Cr3Si-type V$_{3}$Pt, copper on the platinum site (Cu$_{\mathrm{Pt}}$), site fraction 1/8 / WC / density of states N(E) averaged over approximately E$_{F}$ ± 0.4 eV 1.242 states/eV per atom
ZrPtSe$_{2}$Te$_{2}$ (space group #156), bismuth on the selenium site (Bi$_{\mathrm{Se}}$) (next to 3 Zr), site fraction 1/8 / HSE06+D3(BJ) / density of states N(E) averaged over approximately E$_{F}$ ± 0.4 eV 0.174 states/eV per atom
ScZrRuIr (space group #44) / PBEsol / calculated electronic band gap 0.00 eV
La$_{2}$CuSn$_{4}$ (space group #6) / r2SCAN / atomic volume 26.9 A^3/atom
KLiPdCl6 (space group P312), (11-20) surface, 9.4 Å film / r2SCAN / ⟨d$_{NN}$⟩ 2.386 Å / extent of the slab's atomic coordinates along the surface normal 8.108 Å / minimum nearest-neighbour distance 2.268 Å
Hf$_{2}$WIrO$_{8}$ (space group #35), neutral hafnium vacancy (V$_{\mathrm{Hf}}$) (site 2 of 2), 24-atom cell, μ$_{i}$ = μ$_{i}$(pure element) / AM05 (remark: doubtful: it includes the strain energy of another functional's geometry) / defect formation enthalpy ΔH$_{f}$ 7.56 eV
Ba$_{2}$TiSnO$_{6}$ (space group #25), arsenic on the oxygen site (As$_{\mathrm{O}}$) (site 1 of 5), site fraction 1/24 / r2SCAN / ΔE$_{sub}$ 8.18 eV
Cr$_{4}$InAlC$_{2}$(11$\bar{2}$0) (space group #187), film 4.3 angstroms in thickness / LDA / net spin moment 0.39 μB per atom
InGa$_{7}$P$_{5}$As$_{3}$ (space group #8) / PBEsol / K$_{0}$ 76 GPa
vacancy-ordered double perovskite cesium tellurium bromide(1 1 1) (space group #225), film 18.8 angstroms in thickness / LDA / conduction band minimum below the vacuum level 4.03 eV
Mo3P (space group I-42m), Se substituting for P, 25% Se / vdW-DF / density of states N(E) averaged over approximately E$_{F}$ ± 0.4 eV 0.754 states/eV per atom
Sc$_{3}$HfAl$_{8}$ (space group #8), neutral antisite hafnium on the aluminum sublattice (Hf$_{\mathrm{Al}}$) (site 2 of 4), 36-atom host supercell / HSE06 / density of states N(E) averaged over approximately E$_{F}$ ± 0.4 eV 0.431 states/eV per atom
Ga$_{2}$SeS, neutral antisite selenium on the gallium sublattice (Se$_{\mathrm{Ga}}$) (next to 1 Ga, 1 S and 2 Se) in a sheet, 32-atom host supercell / r2SCAN+D3(BJ)-ATM (remark: doubtful) / conduction band minimum below the vacuum level 5.08 eV
tin disulfide (space group #12), phosphorus on the sulfur site (P$_{\mathrm{S}}$), site fraction 1/24 / LDA / cell spin magnetic moment 1 Bohr magnetons / maximum spin magnetic moment on a single atom 0.816 Bohr magnetons
TaIrGe (space group F-43m), (110) surface, 12.6 Å film / r2SCAN+D3(BJ) / surface energy per unit area 2.95 J m-2
beta-bismuth ferrite(1 0 0) (space group #62), film 8.3 angstroms in thickness / PBEsol+DMFT (remark: not the ground state) / largest persistent d-electron local moment in the paramagnet 4.722 Bohr magnetons / largest instantaneous d-electron local moment 4.748 Bohr magnetons
Ca2MnPt4Ga3 (space group P-4m2) / r2SCAN / density of states N(E) averaged over approximately E$_{F}$ ± 0.4 eV 0.379 states/eV per atom / spin polarization near E$_{F}$ -3.88 % / maximum spin magnetic moment on a single atom 4.132 Bohr magnetons
MnFe3Al2B4 (space group Cm) / PBEsol / atomic volume 9.0 A^3/atom
Ga$_{2}$SiTe (space group #122) / HSE06 / ΔH$_{f}$ -0.21 eV/atom
CaPtAs(11$\bar{2}$0) (space group #187), film 8.4 angstroms in thickness / PBEsol / surface energy per unit area 1.07 J m-2
Y$_{6}$PSb$_{5}$ (space group #12) / r2SCAN / average distance between Y and its 6 nearest neighbours 3.065 Å
HgZn3Se2Te2 (space group P3m1), Mg substituting for Zn (next to 4 Se), 1 in 12 / r2SCAN / calculated energy gap between occupied and unoccupied states 0.190 eV
Ge$_{5}$Si (space group #157), aluminum on the silicon site (Al$_{\mathrm{Si}}$), site fraction 1/6 / r2SCAN+D3(BJ)+SOC (remark: doubtful: it includes the strain energy of another functional's geometry) / ΔE$_{sub}$ 0.27 eV
copper zinc silicon sulfide (space group #31), tantalum on the copper site (Ta$_{\mathrm{Cu}}$), Ta doping level: 12.5% / r2SCAN / cell spin magnetic moment 1.926 Bohr magnetons / maximum spin magnetic moment on a single atom 0.784 Bohr magnetons